Calculated properties

When tetragonal AuCu₃Zn₄ (P4/mmm, No. 123) is calculated with PBEsol, the density of states within about 0.4 eV of the Fermi energy is 0.256 states/eV per atom. We ran r2SCAN+SOC on monoclinic TaZn₂Al₅ (C2/m, No. 12) and found that its density of states within about 0.4 eV of the Fermi energy is 0.342 states/eV per atom. When the point defect Te_S (site 2 of 8) in trigonal MoVSn₂S₈ (P3m1, No. 156) (1 in 32) is calculated with r2SCAN+D3(BJ) (remark: doubtful: the average over energy may be far from the value at the Fermi level itself, and can even change the other way), the DOS spin polarization near E_F is 24.92 %. When the (010) surface of In2AlNP2 (Imm2) (3.9 Å film) is calculated with r2SCAN+D3(BJ), the surface formation energy is 0.8 J/m2. We ran LDA on the point defect Alᵢ⁰ in monoclinic Al₂SnWO₈ (Cm, No. 8) (36-atom cell, from the pure elements) (remark: doubtful: it includes the strain energy of another functional's geometry) and found that its E_f is -3.6 eV. When monoclinic barium metaniobate (C2/m, No. 12) is calculated with PBEsol, the electron effective mass is 1.03 m0. When the point defect Ni_La⁰ in rhombohedral La₂NiTiO₆ (R-3, No. 148) (30-atom cell) is calculated with PBEsol (remark: not the ground state; doubtful: the cell isn't fully relaxed), the theoretical largest energy gap near the Fermi level is 0.571 eV and the theoretical E_gap (HOMO-LUMO) is 0.000 eV. We ran HSE06 on the point defect Ta_Nb⁰ in tetragonal Ta₂NbSb (P4₂/mmc, No. 131) (32-atom cell, from the pure elements) (remark: doubtful: it includes the strain energy of another functional's geometry) and found that its E_f is 0.3 eV. We ran HSE06 on the point defect Al_C in trigonal K₂PtC₆N₆ (P-31m, No. 162) (1 in 18) and found that its mean distance between the dopant and the closest atom is 1.742 Å and its ΔV_atom/V_atom is 1.817 %. When a (110) slab of cubic Ba₂GaSn₆ (Fm-3m, No. 225) (10.8 Å film) is calculated with optB88-vdW, the theoretical energy gap is 0.0 eV. We ran PBEsol on a neutral N interstitial in Hf3CuZn8 (Cm) (36-atom cell) and found that its density of states within about 0.4 eV of the Fermi energy is 0.514 states/eV per atom. When a neutral N vacancy (next to 2 Mg, 2 Sc and 1 Sn) in MgSc2SnN4 (Pmm2) (32-atom cell) is calculated with r2SCAN (remark: doubtful), the total magnetization of the cell is 0.111 μ_B and the highest spin moment of any atom is 0.003 μ_B.